Calculated properties

[r²SCAN+rVV10] OH-terminated bixbyite In2O3(111) with a bridging OH density of 3.4 nm⁻², O atom (in C2H3O2; bonded to C, and to In of the surface; accepting an H bond from O) of reacted acetic acid (split into C2H3O2 (on In) and H (on O)), surface coverage 0.56 nm⁻² (remark: other products may be lower): bond length O-C = 1.28 Å, bond length O-In (to the surface) = 2.21 Å, hydrogen-bond length from H to its acceptor (accepted from O) = 2.10 Å, height above the adsorbate-free surface's top heavy atom = 0.5 Å
[r²SCAN+rVV10] bare MgO(100) surface, O atom (bonded to C and Si, and to Mg of the surface; one of 4 alike) of intact adsorbed Si(OEt)4, surface coverage 0.71 nm⁻²: bond length O-C = 1.43 Å, bond length O-Si = 1.74 Å, bond length O-Mg (to the surface) = 2.18 Å, height above the adsorbate-free surface's top heavy atom = 2.2 Å
[r²SCAN+rVV10] hydroxylated monoclinic ZrO2(-111), with 4.5 bridging OH per nm², O atom (bonded to C and Hf; accepting an H bond from O; one of 2 alike) of intact adsorbed Hf(OMe)4, coverage 0.75 per nm² (remark: a bond of the surface opens): bond length O-C = 1.41 Å, bond length O-Hf = 2.02 Å, hydrogen-bond length from H to its acceptor (accepted from O) = 1.80 Å, height above the adsorbate-free surface's top heavy atom = 1.4 Å
[r²SCAN+rVV10] fluorinated monoclinic HfO2(001) surface with 7.6 bridging F atoms per nm², O atom (bonded to C) of intact adsorbed CO2, surface coverage 0.95 nm⁻² (remark: one of several forms of this termination; the surface is metastable, as it has a lower form): bond length O-C = 1.15 Å, height above the adsorbate-free surface's top heavy atom = 2.4 Å
[r²SCAN+rVV10] H-covered Si(100)-p(2×1) with all dimers doubly occupied (one H per dimer Si), O atom (in C5H7CuO2; bonded to C and Cu; one of 2 alike) of the adsorbed product of the step Si-H* + Cu(acac)2 → Si-Cu(acac)* + Hacac, surface coverage 0.85 nm⁻² (remark: the product may have lower forms): bond length O-C = 1.27 Å, bond length O-Cu = 1.93 Å, height above the adsorbate-free surface's top heavy atom = 2.0 Å